Relaxed structures from a DFT study of Si on Hf's site near the interface of amorphous HfO2 on amorphous InGaZn4O7

They can include metastable forms and reference structures, such as a clean host or a free molecule. Learned potentials proposed many of the starting structures, and made any amorphous part.

A periodic cell (Ga11Hf39In11O157SiZn44), relaxed in HSE06:
263
Lattice="11 0 0 0 11 0 0 0 26.5684" pbc="T T T"
O 4.402 8.625 0.15
O 10.98 7.116 0.559
O 2.966 6.492 0.652
In 1.476 2.521 0.83
O 6.792 8.962 0.911
O 9.731 9.493 0.884
Zn 0.177 10.789 1.029
Zn 7.354 7.091 1.107
O 6.174 5.538 1.321
Zn 5.911 1.787 1.427
Zn 2.861 8.373 1.43
O 1.335 4.479 1.456
O 1.861 9.959 1.515
O 5.165 10.976 1.522
In 8.002 10.498 1.577
O 10.865 1.588 2.001
Zn 4.418 6.001 1.962
Zn 3.321 0.065 2.166
Zn 10.167 7.907 2.188
O 7.814 1.419 2.292
O 2.621 1.866 2.462
Zn 5.553 9.146 2.481
O 5.378 3.229 2.579
O 8.88 4.103 2.7
Zn 6.902 4.354 2.712
Ga 9.301 2.345 2.762
O 8.429 7.224 2.791
O 4.257 7.803 2.854
Zn 1.471 5.155 3.216
O 3.452 5.425 3.624
O 7.051 9.941 3.573
Zn 0.981 1.827 3.703
In 3.726 3.201 3.738
O 0.099 6.46 3.673
O 10.262 9.13 3.927
O 3.969 10.55 4.013
In 9.02 5.683 4.136
Zn 5.765 0.196 4.392
O 1.718 3.513 4.432
Zn 8.208 8.655 4.447
O 9.951 1.842 4.492
Ga 3.666 7.079 4.538
O 7.063 4.854 4.638
O 2.186 8.305 4.596
Zn 10.132 10.906 4.724
Ga 0.396 7.902 4.782
O 5.005 2.05 5.03
O 1.254 0.268 5.071
Ga 2.716 10.003 5.168
Zn 6.351 3.335 5.506
O 8.243 7.161 5.681
O 5.027 7.359 5.722
Zn 0.996 4.637 5.923
O 9.994 4.916 5.87
Zn 9.53 3.014 6.091
Zn 6.496 6.11 6.104
O 8.865 10.37 6.094
O 2.284 6.021 6.364
O 5.982 10.818 6.383
Ga 1.16 1.298 6.635
O 0.032 7.88 6.57
O 7.738 2.38 6.733
Zn 4.652 1.287 6.767
Zn 5.325 8.957 6.783
Ga 7.659 0.472 6.927
O 0.426 2.935 6.908
O 5.307 4.468 6.906
O 3.282 9.47 6.875
In 9.416 6.52 7.334
O 2.831 1.088 7.357
Zn 10.152 9.511 7.351
Zn 3.655 5.253 7.494
Zn 1.93 7.577 7.577
O 0.079 0.235 7.679
O 7.563 5.504 8.009
O 6.299 8.315 8.401
Ga 2.632 10.408 8.444
O 5.194 1.981 8.524
In 6.508 3.637 8.453
O 7.665 0.224 8.734
Zn 0.568 3.811 8.708
O 10.599 5.491 8.746
O 9.36 8.334 8.739
O 1.432 9.022 8.816
O 2.537 4.096 8.917
O 3.477 6.854 8.914
Zn 3.269 2.309 9.22
Ga 0.185 0.861 9.421
Zn 4.595 8.342 9.518
Zn 5.705 0.472 9.615
In 6.685 6.431 9.643
O 4.144 10.229 9.599
O 1.993 0.729 9.739
O 10.546 2.516 9.752
In 7.698 9.31 9.795
O 5.307 4.859 10.071
Zn 8.226 1.355 10.347
In 10.915 8.861 10.277
O 10.074 10.774 10.34
O 7.278 3.092 10.417
In 3.265 5.425 10.445
Ga 10.236 5.825 10.486
O 8.391 6.055 10.895
O 6.045 7.966 10.909
O 0.5 7.029 11.045
O 3.947 2.104 11.08
O 6.901 10.943 11.082
Zn 5.473 3.285 11.406
In 3.188 0.074 11.514
O 8.896 8.79 11.487
Zn 8.37 4.208 11.634
Zn 10.737 2.525 11.738
O 10.399 4.465 11.758
O 1.591 9.692 11.826
Zn 2.083 7.882 12.026
O 2.269 4.593 12.135
O 3.742 6.859 12.104
O 9 1.58 12.204
Zn 9.328 10.592 12.178
O 1.085 1.441 12.486
Zn 8.236 7.313 12.54
O 4.624 9.793 12.54
Zn 2.555 2.666 12.615
Ga 5.145 8.006 12.605
Zn 6.292 10.803 12.917
Zn 0.593 5.433 13.054
O 5.005 3.991 13.221
O 3.688 1.018 13.491
Zn 3.518 5.286 13.511
O 6.473 7.001 13.498
Zn 0.98 10.805 13.491
O 8.11 4.082 13.554
O 6.408 1.644 13.738
Ga 8.155 2.239 13.75
O 1.403 7.218 13.705
O 9.575 6.616 13.835
O 10.192 9.937 13.791
Zn 6.42 4.997 14.136
Zn 10.731 8.117 14.268
O 7.135 9.603 14.28
Zn 4.041 10.375 14.622
Hf 4.7 2.279 14.701
O 2.556 3.067 14.661
O 4.489 8.377 14.706
O 0.225 4.448 14.821
O 9.167 1.345 14.954
O 2.052 10.019 14.976
O 3.155 5.907 15.313
Hf 2.56 7.826 15.307
Hf 8.758 10.295 15.32
Hf 9.337 5.327 15.384
Hf 6.525 7.851 15.532
Si 1.24 3.387 15.584
O 7.333 5.892 15.701
O 5.236 3.899 15.938
O 4.875 0.771 16.037
O 8.399 3.723 16.149
O 0.667 7.9 16.106
O 8.528 8.327 16.083
O 0.302 2.231 16.244
O 10.389 10.067 16.498
O 7.772 0.388 16.707
O 5.231 6.639 16.892
Hf 9.133 2.028 16.984
O 1.95 3.934 16.962
O 5.971 9.127 17.024
Hf 1.387 10.252 16.987
Hf 3.697 5.042 17.098
O 2.915 8.809 17.138
O 9.855 6.074 17.162
Hf 6.789 4.47 17.394
Hf 10.14 8.072 17.427
Hf 5.979 0.129 17.687
O 2.028 0.864 17.843
O 7.447 2.689 18.207
O 10.274 3.585 18.227
Hf 4.53 8.039 18.182
O 10.211 1.001 18.374
Hf 0.955 2.443 18.445
O 5.003 4.23 18.463
O 3.132 6.363 18.489
O 0.443 9.351 18.598
O 7.683 5.687 18.686
O 8.842 8.66 18.93
O 4.704 9.982 18.891
O 7.413 0.142 19.175
O 5.168 1.546 19.219
Hf 9.559 5.152 19.261
O 2.314 3.802 19.408
O 0.361 6.862 19.396
Hf 9.338 10.643 19.599
O 5.685 7.518 19.827
Hf 4.215 3.259 20.09
Hf 1.853 5.674 20.197
Hf 7.22 1.99 20.279
O 8.62 3.665 20.428
Hf 7.696 7.8 20.366
Hf 1.073 8.765 20.411
O 0.623 2.001 20.476
O 2.399 10.349 20.509
Hf 4.385 10.995 20.55
O 10.92 4.706 20.811
O 2.705 7.598 20.819
O 8.975 1.149 20.857
O 8.955 6.44 20.96
O 10.868 10.328 21.043
O 5.93 3.414 21.115
O 3.364 1.68 21.151
O 3.663 5.07 21.234
O 8.374 9.528 21.317
O 6.146 0.566 21.478
Hf 10.025 2.755 21.563
Hf 4.722 7.351 21.678
Hf 1.588 0.75 21.789
O 4.72 9.451 21.86
O 10.967 7.958 22.077
O 6.71 8.026 22.202
O 1.431 5.893 22.354
Hf 10.217 5.903 22.513
O 7.897 2.528 22.72
O 5.828 5.891 22.652
Hf 6.557 10.088 22.765
O 10.868 1.166 22.928
O 1.788 3.248 22.946
Hf 9.914 9.855 22.871
Hf 6.594 4.056 22.975
O 1.605 9.719 22.964
O 10.336 3.928 23.223
Hf 3.007 4.67 23.17
O 3.636 7.262 23.381
Hf 1.603 7.702 23.418
O 8.321 5.486 23.469
O 4.672 3.477 23.636
O 8.301 10.867 23.577
O 2.398 0.979 23.744
O 8.883 8.246 23.79
Hf 7.132 7.084 24.107
O 5.752 0.57 24.24
Hf 0.57 2.477 24.469
O 0.022 6.731 24.486
O 6.056 8.883 24.53
Hf 7.801 1.504 24.667
Hf 4.079 1.876 24.849
O 10.798 9.689 24.76
Zn 9.171 4.122 24.918
O 2.514 5.67 24.876
O 7.217 3.574 24.99
Hf 1.857 10.439 24.96
O 9.583 2.083 25.123
O 2.195 8.426 25.232
O 5.629 6.121 25.265
Hf 3.946 7.173 25.48
O 2.424 2.901 25.571
O 3.676 0.023 25.743
O 0.025 4.1 25.745
Hf 9.887 8.096 25.651
O 8.222 7.01 25.92
O 0.857 0.884 26.036
Hf 5.572 10.186 26.081
O 7.299 0.381 26.322
Zn 5.929 4.393 26.263
O 5.132 2.588 26.365
Hf 1.122 5.65 26.395

A periodic cell (Ga11Hf39In11O157SiZn44, charge -1, net moment 1 μB), relaxed in HSE06:
263
Lattice="11 0 0 0 11 0 0 0 26.5684" pbc="T T T"
O 4.391 8.613 0.151
O 10.969 7.106 0.548
O 2.956 6.478 0.655
In 1.48 2.507 0.832
O 6.772 8.951 0.926
O 9.723 9.483 0.872
Zn 0.167 10.781 1.036
Zn 7.35 7.085 1.115
O 6.169 5.534 1.316
Zn 5.911 1.776 1.433
O 1.315 4.465 1.447
Zn 2.869 8.356 1.473
O 1.868 9.953 1.466
O 5.163 10.966 1.518
In 7.994 10.479 1.59
O 10.864 1.578 1.993
Zn 4.424 6.003 1.984
Zn 3.318 0.055 2.161
Zn 10.162 7.896 2.187
O 7.817 1.412 2.278
O 2.624 1.856 2.456
Zn 5.539 9.124 2.52
O 5.379 3.224 2.564
O 8.883 4.101 2.682
Zn 6.903 4.348 2.711
Ga 9.3 2.342 2.758
O 8.426 7.22 2.781
O 4.235 7.783 2.884
Zn 1.465 5.146 3.205
O 3.449 5.395 3.608
O 0.101 6.469 3.647
O 7.046 9.938 3.575
Zn 0.98 1.822 3.702
In 3.733 3.192 3.74
O 10.257 9.136 3.909
O 3.974 10.546 4.004
In 9.024 5.683 4.129
Zn 5.768 0.206 4.396
O 1.714 3.508 4.417
O 9.953 1.844 4.485
Zn 8.215 8.676 4.475
O 7.073 4.851 4.628
Ga 3.607 7.012 4.612
O 2.175 8.316 4.563
Zn 10.138 10.908 4.726
Ga 0.391 7.91 4.766
O 5.018 2.048 5.024
O 1.254 0.264 5.06
Ga 2.72 9.996 5.16
Zn 6.371 3.332 5.511
O 8.26 7.16 5.672
O 5.04 7.351 5.708
Zn 1.028 4.653 5.903
O 10.025 4.927 5.857
Zn 9.55 3.024 6.091
Zn 6.508 6.108 6.104
O 8.866 10.341 6.082
O 2.37 6.061 6.254
O 5.985 10.815 6.383
Ga 1.169 1.304 6.623
O 0.064 7.878 6.563
O 7.759 2.371 6.723
Zn 4.667 1.301 6.77
Zn 5.337 8.947 6.763
Ga 7.672 0.464 6.917
O 0.454 2.953 6.896
O 5.319 4.463 6.9
O 3.268 9.433 6.869
O 2.841 1.059 7.332
In 9.432 6.523 7.33
Zn 10.18 9.513 7.349
Zn 3.672 5.265 7.487
Zn 1.981 7.633 7.532
O 0.057 0.266 7.663
O 7.583 5.505 7.993
In 6.53 3.631 8.447
O 6.307 8.316 8.388
Ga 2.644 10.42 8.44
O 5.189 1.986 8.534
O 7.672 0.227 8.73
Zn 0.572 3.815 8.698
O 10.619 5.501 8.747
O 9.376 8.342 8.734
O 1.423 9.055 8.805
O 2.544 4.111 8.89
O 3.46 6.867 8.884
Zn 3.278 2.329 9.226
Ga 0.188 0.874 9.41
Zn 4.604 8.342 9.489
Zn 5.721 0.464 9.6
In 6.694 6.428 9.629
O 4.147 10.233 9.603
O 2 0.753 9.729
O 10.545 2.528 9.751
In 7.706 9.31 9.785
O 5.3 4.873 10.076
Zn 8.23 1.368 10.343
In 10.919 8.869 10.271
O 10.087 10.789 10.344
O 7.279 3.102 10.436
In 3.256 5.439 10.432
Ga 10.247 5.832 10.484
O 8.4 6.065 10.897
O 6.049 7.977 10.895
O 3.932 2.127 11.099
O 0.507 7.04 11.055
O 6.913 10.953 11.085
Zn 5.468 3.305 11.402
In 3.199 0.087 11.509
O 8.904 8.802 11.488
Zn 8.377 4.219 11.636
Zn 10.74 2.532 11.732
O 10.405 4.476 11.765
O 1.605 9.709 11.838
Zn 2.088 7.893 12.024
O 2.272 4.609 12.145
O 3.747 6.87 12.114
O 9.004 1.59 12.213
Zn 9.327 10.603 12.172
O 1.082 1.458 12.503
Zn 8.242 7.321 12.529
Zn 2.554 2.679 12.617
Ga 5.157 8.017 12.575
O 4.631 9.801 12.559
Zn 6.299 10.819 12.915
Zn 0.606 5.439 13.051
O 5.015 4.002 13.242
O 3.693 1.026 13.505
Zn 3.53 5.305 13.508
O 6.474 7.022 13.496
Zn 0.984 10.814 13.489
O 8.131 4.099 13.572
O 1.403 7.232 13.71
O 6.415 1.654 13.757
Ga 8.159 2.252 13.751
O 9.566 6.633 13.846
O 10.19 9.952 13.797
Zn 6.432 5.021 14.118
Zn 10.73 8.131 14.261
O 7.126 9.618 14.295
Zn 4.043 10.38 14.619
Hf 4.702 2.289 14.708
O 2.555 3.073 14.674
O 4.486 8.389 14.743
O 0.223 4.458 14.829
O 9.162 1.361 14.969
O 2.05 10.029 14.987
O 3.153 5.916 15.322
Hf 2.558 7.835 15.309
Hf 8.754 10.31 15.32
Hf 9.332 5.328 15.375
Hf 6.518 7.865 15.531
Si 1.237 3.395 15.591
O 7.325 5.903 15.7
O 5.223 3.9 15.968
O 4.874 0.782 16.051
O 0.662 7.915 16.112
O 8.52 8.342 16.087
O 8.388 3.737 16.167
O 0.297 2.24 16.254
O 10.381 10.078 16.505
O 7.766 0.396 16.716
O 5.235 6.635 16.909
Hf 9.12 2.039 16.994
O 1.943 3.941 16.973
O 5.969 9.129 17.036
Hf 1.378 10.251 16.99
Hf 3.694 5.044 17.102
O 9.846 6.079 17.159
O 2.903 8.808 17.154
Hf 6.781 4.491 17.4
Hf 10.126 8.077 17.42
Hf 5.973 0.131 17.691
O 2.019 0.862 17.85
O 7.438 2.704 18.219
O 10.269 3.591 18.236
Hf 4.524 8.04 18.185
O 10.202 1.008 18.38
Hf 0.949 2.444 18.447
O 5 4.244 18.483
O 3.127 6.364 18.501
O 0.425 9.353 18.604
O 7.679 5.708 18.701
O 8.832 8.658 18.932
O 4.698 9.983 18.898
O 7.409 0.148 19.18
O 5.16 1.547 19.226
Hf 9.558 5.16 19.265
O 2.309 3.797 19.417
O 0.354 6.856 19.399
Hf 9.332 10.642 19.6
O 5.673 7.517 19.832
Hf 4.211 3.258 20.095
Hf 1.847 5.67 20.202
Hf 7.217 1.992 20.286
O 8.616 3.669 20.435
Hf 7.688 7.79 20.363
Hf 1.065 8.763 20.411
O 0.621 1.997 20.479
O 2.393 10.346 20.512
Hf 4.38 10.993 20.556
O 10.917 4.704 20.812
O 2.693 7.595 20.835
O 8.972 1.149 20.86
O 8.951 6.44 20.969
O 10.862 10.327 21.046
O 5.924 3.412 21.123
O 3.359 1.676 21.159
O 3.657 5.067 21.241
O 8.367 9.523 21.316
O 6.141 0.561 21.48
Hf 10.024 2.755 21.562
Hf 4.716 7.345 21.683
Hf 1.582 0.746 21.796
O 4.712 9.448 21.866
O 10.963 7.955 22.073
O 6.703 8.022 22.201
O 1.424 5.883 22.358
Hf 10.21 5.9 22.523
O 5.828 5.886 22.647
O 7.885 2.522 22.721
Hf 6.553 10.083 22.767
O 10.86 1.162 22.928
O 1.777 3.234 22.944
Hf 9.908 9.849 22.872
Hf 6.588 4.051 22.984
O 1.602 9.715 22.968
O 10.327 3.924 23.221
Hf 2.996 4.657 23.174
O 3.633 7.251 23.387
Hf 1.602 7.697 23.413
O 8.314 5.479 23.477
O 4.664 3.471 23.637
O 8.297 10.863 23.576
O 2.391 0.968 23.75
O 8.878 8.239 23.784
Hf 7.123 7.08 24.11
O 5.749 0.566 24.237
Hf 0.563 2.465 24.474
O 0.014 6.728 24.475
O 6.06 8.881 24.531
Hf 7.791 1.493 24.675
Hf 4.077 1.864 24.849
O 10.791 9.684 24.758
Zn 9.164 4.113 24.92
O 2.504 5.655 24.876
O 7.211 3.565 24.996
Hf 1.853 10.427 24.973
O 9.575 2.075 25.122
O 2.186 8.411 25.229
O 5.619 6.111 25.259
Hf 3.932 7.158 25.492
O 2.421 2.892 25.569
O 3.675 0.013 25.74
O 0.018 4.095 25.734
Hf 9.88 8.092 25.652
O 8.211 7.013 25.918
O 0.848 0.878 26.03
Hf 5.567 10.171 26.096
O 7.302 0.357 26.319
Zn 5.922 4.383 26.273
O 5.133 2.572 26.36
Hf 1.115 5.641 26.397
